{"formula": "RbCsMgCl4", "sg": "I4mm", "xc": "HSE06", "electron effective mass m* [mₑ]": 0.40}
{"formula": "ordered Al0.5Ga0.5P0.5As0.25Sb0.25", "sg": "Pmm2, #25", "xc": "r2SCAN", "length of lattice vector a [Å]": 4.018, "cell parameter along the b axis [Å]": 8.047, "unit cell dimension c [Å]": 5.687, "ρ [g/cm³]": 4.082, "mean nearest-neighbour (NN) spacing [Å]": 2.433}
{"formula": "Cs2KRbAgAuP2", "sg": "P1, #1", "xc": "rMGGAC", "remark": "doubtful", "directional harmonic mean hole mass ⟨1/mh*⟩⁻¹ [mₑ]": 2.025}
{"formula": "GaAl2B2N5", "sg": "Imm2, #44", "xc": "r2SCAN", "length of lattice vector a [Å]": 2.875, "cell parameter along the b axis [Å]": 14.27, "unit cell dimension c [Å]": 4.209, "ρ [g/cm³]": 4.141, "mean nearest-neighbour (NN) spacing [Å]": 1.693, "shortest N–neighbor distance in the first coordination shell [Å]": 1.581}
{"formula": "LaAgOSe", "sg": "P4/nmm, #129", "case": "-2% strain applied along the [001] axis", "xc": "r2SCAN", "lowest q = 0 optical phonon frequency ν_opt (minus sign if imaginary) [cm^-1]": 44.80, "average high-frequency dielectric constant": 6.763, "orientationally averaged refractive index in the long-wavelength limit": 2.600}
{"formula": "Pb3SSe2", "sg": "C2/c, #15", "xc": "WC", "remark": "doubtful: it includes the strain energy of another functional's geometry", "formation energy from the elements [eV/atom]": -0.60}
{"formula": "Sc3Ir2Cu", "sg": "Cmmm, #65", "xc": "LDA", "remark": "doubtful: it includes the strain energy of another functional's geometry", "formation energy from the elements [eV/atom]": -0.80}
{"formula": "MgLa3Y2", "sg": "P4/mmm, #123", "case": "-1.5% strain applied along the [110] axis", "xc": "PBEsol", "D(E) averaged from about 0.2 eV below to about 0.2 eV above EF [states/eV per atom]": 1.448, "strain energy [meV/atom]": 0.662, "uniaxial stress (tension positive) [GPa]": -0.305}
{"formula": "NbPd4", "sg": "I4/m, #87", "case": "biaxial ε∥ = -1.5%, (001) plane", "xc": "LDA", "D(E) averaged from about 0.2 eV below to about 0.2 eV above EF [states/eV per atom]": 0.827}
{"formula": "BaLi2AlS4", "sg": "I222, #23", "case": "fixed BaAg2AlS4 cell", "xc": "r²SCAN+SOC", "D(E) averaged from about 0.2 eV below to about 0.2 eV above EF [states/eV per atom]": 0.980}
{"formula": "Ba2ZrPbO6", "sg": "Fm-3m", "case": "+1% uniaxial strain along [111]", "xc": "r2SCAN", "strain energy [meV/atom]": 0.928, "uniaxial stress (tension positive) [GPa]": 1.942}
{"formula": "Cd2MnS3", "sg": "P63mc, #186", "xc": "HISS", "remark": "not the ground state", "largest atomic spin magnetic moment [μ_B]": 4.569}
{"formula": "GaCl", "sg": "C2/m, #12", "case": "applied [100]–[010] shear of +2.4%", "xc": "HSE06+D3", "theoretical band gap [eV]": 1.32}
{"formula": "BaMgS2O8", "sg": "R-3", "case": "+2.4% biaxial strain in the (10-10) plane, other dimensions held", "xc": "PBEsol", "remark": "without LO-TO splitting", "maximum zone-center phonon frequency (no LO-TO splitting) [cm^-1]": 1130}
{"formula": "CoPtCu", "sg": "P4/nmm, #129", "xc": "PBEsol", "compression modulus [GPa]": 224}
{"formula": "Pt5Au", "sg": "P2/m, #10", "xc": "r2SCAN", "atomic volume [A^3/atom]": 15.6}